{"formula": "the reactant complex of the gas-phase insertion WH2Cp2 + SiF2 → WH(SiHF2)Cp2", "case": "singlet", "xc": "ωB97X-D3(BJ)", "r_W–H (bond cleaved in the reaction) [Å]": 1.71, "Mayer bond order (MBO) of the W–H bond cleaved during the reaction": 0.70, "r(W–Si) for the bond made in the reaction [Å]": 3.10, "Mayer bond index of the W-Si bond that the reaction creates": 0.47, "r(Si–H) for the bond made in the reaction [Å]": 2.04, "Mayer bond index of the Si-H bond that the reaction creates": 0.17}
{"formula": "the gas-phase ligand exchange WH(O)2Cl + AlH3 → WH2(O)2 + AlH2Cl", "xc": "ωB97X-D3(BJ)", "W–H internuclear separation for the new bond in the first-listed product [Å]": 1.73, "W–H Mayer bond order in the first product (new bond)": 0.97, "Hirshfeld charge q(W) in the first product [e]": 0.78, "length of the newly formed Al–Cl bond in the second product [Å]": 2.10, "Mayer bond order (MBO) of the newly formed Al–Cl bond in the second product": 1.18, "q(Al) (Hirshfeld, second product) [e]": 0.52}